In2PN in P-4m2, No. 115 / RPBE / energy of mixing from InP and InN in the F-43m structure: 143.6 meV/atom